According to transition-state theory on rev-vdW-DF2//r2SCAN+rVV10, the reaction Ru(EtCp)2 → C14H17Ru* + H* (by C-H scission; Ru(EtCp)2 = bis(ethylcyclopentadienyl)ruthenium) at a full inhibitor layer of acetic acid (bound by AcOH → C2H3O2* + ½ H2; 6.8 per nm²) on clean Co(0001) surface (1.47 nm² cell, gas at 10 Pa) (remark: not checked against measurements; an unconfirmed saddle; the inhibitors move aside, over an unknown barrier; with estimated vibrations) has an activation energy of the reaction from the adsorbed state, from the local Arrhenius slope at 250 °C of 1.94 eV, a log10 of the rate constant from the adsorbed state in s⁻¹ at 250 °C of -5.6, a lg(k_rev/s⁻¹), T = 250 °C of 9.7 and a log10 γ (γ = reaction probability per collision) at 250 °C of -19.4.
According to transition-state theory on optB88-vdW//r2SCAN+rVV10, the reaction [C5H7O2]* + HfCp2Me2 → Me* + [C5H7O2]Hf(C5H5)2Me* (HfCp2Me2 = bis(cyclopentadienyl)dimethylhafnium) at a full inhibitor layer of acetylacetone (enol) (bound by Hacac + OH* → C5H7O2* + H2O; 3.3 per nm²), less one molecule per cell, on amorphous HfO2 with 6.7 OH/nm² (1.19 nm² cell, gas at 10 Pa) (remark: not checked against measurements; an unconfirmed saddle; one patch of a glass that a learned potential made; with estimated vibrations) has an activation energy of the reaction from the adsorbed state, from the local Arrhenius slope at 250 °C of 1.41 eV, a log10 of the rate constant from the adsorbed state in s⁻¹ at 250 °C of -2.3 and a base-10 logarithm of the per-site forward rate in s⁻¹ at 250 °C, assuming no reverse reaction of -9.3.
According to transition-state theory on r2SCAN+rVV10, the reaction Ru(tmm)(CO)3 → Ru(tmm)(CO)2* + CO (Ru(tmm)(CO)3 = tricarbonyl(trimethylenemethane)ruthenium) on α-cristobalite SiO2(101) with 4.9 Si-H per nm² (1.63 nm² cell, gas at 10 Pa) (remark: this method missed its lab check on sticking probabilities; a higher saddle may lie on the way) has an activation energy of the reaction from the adsorbed state, from the local Arrhenius slope at 250 °C of 1.88 eV, a log10 A (s⁻¹), reaction from the adsorbed state, 250 °C of 13.8, a log10 of the rate constant from the adsorbed state in s⁻¹ at 250 °C of -4.3 and a log10 γ (γ = reaction probability per collision) at 250 °C of -18.1.
According to transition-state theory on rev-vdW-DF2//r2SCAN+rVV10, the reaction HfCp2Cl2 → Hf(C5H5)2Cl* + Cl* (HfCp2Cl2 = dichlorobis(cyclopentadienyl)hafnium) at a full inhibitor layer of butanethiol (bound by BuSH → C4H9S* + ½ H2; 5.7 per nm²) on clean Ru(0001) surface (1.57 nm² cell, gas at 10 Pa) (remark: not checked against measurements; a surface atom is drawn up, over an unknown barrier; from a constrained structure, not a true saddle; the inhibitors move aside, over an unknown barrier; with estimated vibrations) has an activation energy of the reaction from the adsorbed state, from the local Arrhenius slope at 250 °C of 5.88 eV, a log10 of the rate constant from the adsorbed state in s⁻¹ at 250 °C of -45.0 and a log10 γ (γ = reaction probability per collision) at 250 °C of -58.9.
According to transition-state theory on optB88-vdW//r2SCAN+rVV10, the reaction MoCl5 → MoCl4* + Cl* at a full inhibitor layer of acetic acid (bound by AcOH → C2H3O2* + ½ H2; 6.7 per nm²) on clean Cu(111) surface (1.48 nm² cell, gas at 10 Pa) (remark: not checked against measurements; the adsorbed precursor is ionized, so this holds only at about one per cell; the inhibitors move aside, over an unknown barrier; with estimated vibrations) has an activation energy of the reaction from the adsorbed state, from the local Arrhenius slope at 400 °C of 1.38 eV, a log10 of the rate constant from the adsorbed state in s⁻¹ at 400 °C of 2.0 and a base-10 logarithm of the per-site forward rate in s⁻¹ at 400 °C, assuming no reverse reaction of -3.0.
At the transition-state theory on optB88-vdW//r2SCAN+rVV10 level, the reaction Mo(CO)6 → Mo(CO)5* + CO on amorphous MoO3 with 4.1 OH per nm² (a model of molybdenum's native oxide) (1.46 nm² cell, gas at 10 Pa) (remark: r2SCAN+rVV10 missed its lab check on sticking probabilities; from a constrained structure, not a true saddle; one patch of a glass that a learned potential made; with estimated vibrations) shows an activation energy of the reaction from the adsorbed state, from the local Arrhenius slope at 250 °C of 1.32 eV, a log10 of the rate constant from the adsorbed state in s⁻¹ at 250 °C of 0.1 and a log10 γ (γ = reaction probability per collision) at 250 °C of -9.6.
At the transition-state theory on rev-vdW-DF2//r2SCAN+rVV10 level, the reaction [C4H9S]* + InMe3 → Me* + [C4H9S]InMe2 (InMe3 = trimethylindium) at a full inhibitor layer of butanethiol (bound by BuSH → C4H9S* + ½ H2; 5.9 per nm²) on clean Mo(110) surface (1.54 nm² cell, gas at 10 Pa) (remark: not checked against measurements; from a constrained structure, not a true saddle; the top may be a constrained point on the way into the layer; with estimated vibrations) shows an activation energy of the reaction from the adsorbed state, from the local Arrhenius slope at 250 °C of 3.14 eV, a log10 of the rate constant from the adsorbed state in s⁻¹ at 250 °C of -18.2 and a log10 γ (γ = reaction probability per collision) at 250 °C of -32.0.
At the transition-state theory on rev-vdW-DF2//r2SCAN+rVV10 level, the reaction Mo(NtBu)2(NMe2)2 → Mo(NtBu)2(NMe2)* + NMe2* (Mo(NtBu)2(NMe2)2 = bis(tert-butylimido)bis(dimethylamido)molybdenum) at a full inhibitor layer of ethanol (bound by EtOH → C2H5O* + ½ H2; 6.7 per nm²), less one molecule per cell, on clean W(110) surface (1.48 nm² cell, gas at 10 Pa) (remark: not checked against measurements; its electronic state is in doubt; the reference layer relaxed to a lower form; with estimated vibrations) shows an activation energy of the reaction from the adsorbed state, from the local Arrhenius slope at 250 °C of 2.97 eV, a log10 of the rate constant from the adsorbed state in s⁻¹ at 250 °C of -19.3 and a base-10 logarithm of the per-site forward rate in s⁻¹ at 250 °C, assuming no reverse reaction of -29.3.
At the transition-state theory on r2SCAN+rVV10 level, the reaction MoO2Cl2 → MoO2Cl* + Cl* at a full inhibitor layer of 1-hexyne (bound by BuCCH → C6H9* + ½ H2; 5.6 per nm²) on bare TiN(100) (1.78 nm² cell, gas at 10 Pa) (remark: not checked against measurements; from a constrained structure, not a true saddle; the top may be a constrained point on the way into the layer; with estimated vibrations) shows an activation energy of the reaction from the adsorbed state, from the local Arrhenius slope at 400 °C of 0.53 eV, a log10 A (s⁻¹), reaction from the adsorbed state, 400 °C of 12.2, a log10 of the rate constant from the adsorbed state in s⁻¹ at 400 °C of 8.2, a lg(k_rev/s⁻¹), T = 400 °C of -7.1 and a log10 γ (γ = reaction probability per collision) at 400 °C of -5.4.
At the transition-state theory on optB88-vdW//r2SCAN+rVV10 level, the reaction [C2H3O2]* + MoO2Cl2 → Cl* + [C2H3O2]MoO2Cl* at a full inhibitor layer of acetic acid (bound by AcOH + OH* → C2H3O2* + H2O; 3.9 per nm²) on amorphous Ta2O5 with 4.7 OH/nm² (1.27 nm² cell, gas at 10 Pa) (remark: not checked against measurements; a lower path may exist; from a constrained structure, not a true saddle; one patch of a glass that a learned potential made; the reference layer relaxed to a lower form; the slab has a lower form; the top may be a constrained point on the way into the layer; with estimated vibrations) shows an activation energy of the reaction from the adsorbed state, from the local Arrhenius slope at 400 °C of 0.72 eV, a log10 of the rate constant from the adsorbed state in s⁻¹ at 400 °C of 8.2 and a base-10 logarithm of the per-site forward rate in s⁻¹ at 400 °C, assuming no reverse reaction of 3.0.
At the transition-state theory on ωB97M-V//r2SCAN+rVV10 level, the reaction [C4H12NSi]* + Mo(MeCp)(CO)2(NO) → [C4H12NSi]Mo(MeCp)(CO)(NO)* + CO (Mo(MeCp)(CO)2(NO) = dicarbonyl(methylcyclopentadienyl)(nitrosyl)molybdenum) at a full inhibitor layer of bis(dimethylamino)dimethylsilane (bound by SiMe2(NMe2)2 + H* → SiC4H12N* + C2H7N; 1.8 per nm²) on amorphous Al2O3 with 7.2 OH/nm² (1.11 nm² cell, gas at 10 Pa) (remark: not checked against measurements; an unconfirmed saddle; one patch of a glass that a learned potential made; the slab has a lower form; with estimated vibrations) shows an activation energy of the reaction from the adsorbed state, from the local Arrhenius slope at 250 °C of 1.87 eV, a log10 of the rate constant from the adsorbed state in s⁻¹ at 250 °C of -6.7, a lg(k_rev/s⁻¹), T = 250 °C of 2.1 and a log10 γ (γ = reaction probability per collision) at 250 °C of -18.8.
According to transition-state theory on rev-vdW-DF2//r2SCAN+rVV10, the reaction N-H* + BCl3 → N-BCl2* + HCl on non-crystalline Si3N4 with 4.3 surface NH2 and 4.3 surface NH per square nanometer (1.16 nm² cell, gas at 10 Pa) (remark: this method missed its lab check on sticking probabilities; includes a surface proton's move; its edge-sharing tetrahedra may be unusually reactive; one patch of a glass that a learned potential made; the slab has a lower form) has an activation energy of the reaction from the adsorbed state, from the local Arrhenius slope at 250 °C of 0.44 eV and a log10 of the rate constant from the adsorbed state in s⁻¹ at 250 °C of 7.8.
According to transition-state theory on r2SCAN+rVV10, the reaction O-H* + SiMe3(NMe2) → O-SiMe3* + HNMe2 (SiMe3(NMe2) = (dimethylamino)trimethylsilane) on Si0.5Ge0.5(100), with OH on each dimer's Si and H on its Ge, on alternate sides of the row (1.22 nm² cell, gas at 10 Pa) (remark: this method missed its lab check on sticking probabilities; one random arrangement of the alloy) has an activation energy of the reaction from the adsorbed state, from the local Arrhenius slope at 250 °C of 0.55 eV, a log10 A (s⁻¹), reaction from the adsorbed state, 250 °C of 11.7, a log10 of the rate constant from the adsorbed state in s⁻¹ at 250 °C of 6.3, a lg(k_rev/s⁻¹), T = 250 °C of 1.2 and a log10 γ (γ = reaction probability per collision) at 250 °C of -4.3.
According to transition-state theory on rev-vdW-DF2//r2SCAN+rVV10, the reaction MoO2Cl2 → MoO2Cl* + Cl* at a full inhibitor layer of 3-hexyne (bound by hexyne → C6H9* + ½ H2; 3.0 per nm²) on clean Pt(111) surface (1.67 nm² cell, gas at 10 Pa) (remark: not checked against measurements; an unconfirmed saddle; with estimated vibrations) has an activation energy of the reaction from the adsorbed state, from the local Arrhenius slope at 400 °C of 2.26 eV, a log10 of the rate constant from the adsorbed state in s⁻¹ at 400 °C of -4.7, a lg(k_rev/s⁻¹), T = 400 °C of 9.8 and a base-10 logarithm of the per-site forward rate in s⁻¹ at 400 °C, assuming no reverse reaction of -13.3.
At the transition-state theory on optB88-vdW//r2SCAN+rVV10 level, the reaction O-H* + MoO2Cl2 → O-MoO2Cl* + HCl at a full inhibitor layer of acetic acid (bound by AcOH + OH* → C2H3O2* + H2O; 4.1 per nm²), less one molecule per cell, on amorphous TiO2 with 4.1 OH per nm² (1.46 nm² cell, gas at 10 Pa) (remark: not checked against measurements; one patch of a glass that a learned potential made; with estimated vibrations) shows an activation energy of the reaction from the adsorbed state, from the local Arrhenius slope at 400 °C of 0.69 eV, a log10 of the rate constant from the adsorbed state in s⁻¹ at 400 °C of 8.0, a lg(k_rev/s⁻¹), T = 400 °C of 9.1 and a log10 γ (γ = reaction probability per collision) at 400 °C of -2.6.
At the transition-state theory on r2SCAN+rVV10 level, the reaction O-H* + Ru(acac)3 → O-Ru(acac)2* + Hacac (Ru(acac)3 = tris(acetylacetonato)ruthenium) on amorphous WO3 slab with a surface OH density of 4.1 per nm², modeling the native oxide on tungsten (1.46 nm² cell, gas at 10 Pa) (remark: this method missed its lab check on sticking probabilities; a higher saddle may lie on the way; an unconfirmed saddle; one patch of a glass that a learned potential made) shows an activation energy of the reaction from the adsorbed state, from the local Arrhenius slope at 250 °C of 0.75 eV, a log10 A (s⁻¹), reaction from the adsorbed state, 250 °C of 12.2, a log10 of the rate constant from the adsorbed state in s⁻¹ at 250 °C of 5.0 and a log10 γ (γ = reaction probability per collision) at 250 °C of -1.5.